Formula	Space group	Case	Functional	Remark	Result
NiAg2Hg	C2/m	+0.8% biaxial strain in the (100) plane	PBE	-	distance from Hg to its farthest first-shell neighbor 3.008 Å; (100) out-of-plane strain -1.015 %
CHgOSn	R3m, no. 160	+5.4% shear strain between [1-100] and [0001]	PBE	doubtful	distance from Hg to its farthest first-shell neighbor 2.591 Å
Cd$_4$HgS$_6$Zn	Cm, no. 8	at 4 GPa	PBE	-	distance from Hg to its farthest first-shell neighbor 2.533 Å; volumetric strain -6.097 %
beta-Hg$_2$MoO$_4$	P2$_1$/c, no. 14	+2.4% uniaxial strain along [001]	r2SCAN+D3(BJ)	-	distance from Hg to its farthest first-shell neighbor 2.213 Å; mean strain normal to the load axis -0.904 %
Cd$_4$HgS$_2$Te$_3$	Cm, no. 8	-2% biaxial strain in the (100) plane	PBE	-	distance from Hg to its farthest first-shell neighbor 2.855 Å; (100) out-of-plane strain 2.064 %
Hg$_2$Te$_3$Zn	C2, no. 5	-0.5% uniaxial strain along [001]	PBEsol	-	distance from Hg to its farthest first-shell neighbor 2.736 Å; mean strain normal to the load axis 0.179 %
Cd$_3$HgS$_3$Se	Pm, no. 6	+1.5% uniaxial strain along [001]	PBEsol	-	distance from Hg to its farthest first-shell neighbor 2.635 Å; mean strain normal to the load axis -0.546 %
HgSe$_2$Te$_2$Zn$_3$	Pmm2, no. 25	-0.5% biaxial strain in the (001) plane	r2SCAN	-	distance from Hg to its farthest first-shell neighbor 2.796 Å; (001) out-of-plane strain 0.599 %